Calculated properties

* Pb4ZnTiNb2O12 (Pm, #6), (110) facet: DFT (r2SCAN) E_surf 0.79 J/m²
* LaYAu3 (Cmcm, #63): DFT (r2SCAN) formation energy per atom -0.92 eV/atom
* BaNi2(AsO4)2 (R-3, #148): r2SCAN+U density ρ 5.26 g/cm^3, ΔE vs. competing phases -30 meV/atom
* La2PdCu3 (Pmma, #51): DFT (r2SCAN) formation energy per atom -0.39 eV/atom
* Pb7Sn8NbTe16 (Cm), (10-1) surface: r2SCAN+rVV10 E_surf 0.45 J/m²
* Dy2RuGe2 (C2/m, #12): DFT (r2SCAN) minimum site-exchange energy of two unlike atoms 2.14 eV
* Y4IrSi3 (Pmm2, #25): DFT (r2SCAN) shear modulus G 50 GPa, Young's modulus 128 GPa
* Re7B3 (P63mc), (0001) surface: RPBE DFT-RPBE adsorption energy E_ads of C 0.51 eV
* FeCo2Al8 (Immm, #71): DFT (r2SCAN) shear modulus G 81 GPa, Young's modulus 202 GPa
* NiFeGaO4 (P4_122, #91): DFT (r2SCAN) calculated min. direct gap 1.18 eV
* Ag2HgSiO4 (Pmn2_1, #31): DFT (r2SCAN) magnetic moment per atom 0.00 μB/atom
* potassium hexaboride (Pm-3m, #221): DFT (r2SCAN) atomic volume 10.7 Å³ per atom